Calculated properties

rubidium tin fluoride Rb₂SnF₈ (space group C2/m, no. 12) by hybrid DFT (HSE06) -> theoretical energy gap 6.05 eV
rubidium lead uranium selenide Rb₃Pb₂USe₆ (space group C2/m, no. 12) by hybrid DFT (HSE06) -> theoretical energy gap 1.89 eV
NaAg(BF4)2 (space group R-3) by hybrid DFT (HSE06) -> theoretical energy gap 6.14 eV
lithium silver magnesium chloride Li₂Ag₂MgCl₆ (space group C2/m, no. 12) by hybrid DFT (HSE06) -> theoretical energy gap 4.49 eV
SiCl₃F (space group Pnma, no. 62) by hybrid DFT (HSE06) -> theoretical energy gap 7.32 eV
C₁₂H₂₄B₂F₈GdNa₅O₂₁ (space group R32, no. 155) by hybrid DFT (HSE06) -> theoretical energy gap 6.99 eV
rubidium potassium chromium fluoride RbK₂CrF₆ (space group P2₁/c, no. 14) by hybrid DFT (HSE06) -> theoretical energy gap 6.02 eV
BaCa(SO4)2 (space group P-3m1) by hybrid DFT (HSE06) -> theoretical energy gap 7.19 eV
α-Cu(IO₃)₂ by hybrid DFT (HSE06) -> theoretical energy gap 3.73 eV
lithium rhodium sulfide LiRhS₂ (space group P-3m1, no. 164) by hybrid DFT (HSE06) -> theoretical energy gap 1.95 eV
intermetallic BaCu₂Sn (space group R-3m, no. 166) by hybrid DFT (HSE06) -> theoretical energy gap 0.00 eV
Cd₂TeO₅ (space group C2/c, no. 15) by hybrid DFT (HSE06) -> theoretical energy gap 2.25 eV